DFT results

crystal	case	functional	remark	result
F-Si(110) surface with each top Si atom singly terminated	etch step (*Si)(*SiF)2SiF + H2O(g) + H2O(g) → (*Si)(*SiF)2Si(OH) + HF(g) + H2O(g) (H2O replacing F, with a second H2O as the proton's relay), 1.25 nm² slab model	HSE06-D3(BJ)//r2SCAN+rVV10 with a CCSD(T) cluster correction	not checked against measurements	co-adsorption energy of the two reactant molecules (negative if bound) -0.86 eV; reaction energy from separated reactants to separated products 0.19 eV; energy of the adsorbed products relative to the separated reactants -0.06 eV; ΔE for desorbing both volatile reaction products 0.25 eV
amorphous SiO2 with 4.1 OH per nm²	etch step (*O)3Si(OH) + HF(g) + NH3(g) → (*O)3SiF + H2O(g) + NH3(g) (HF replacing OH, with NH3 as the proton's relay), at a site where one Si atom starts bonded to O at 1.60, O at 1.63, O at 1.64, O at 1.64 Å, 1.45 nm² cell	RPBE//r2SCAN+rVV10	not checked against measurements; one patch of a glass that a learned potential made; one site of one small amorphous model; the surface is metastable, as it has a lower form	co-adsorption energy of both molecules before reaction (negative if bound) -1.20 eV; reaction energy from the separated reactants to the separated products -0.32 eV; reaction energy before product desorption, relative to the separated reactants -0.28 eV; energy change on desorption of both gaseous products -0.04 eV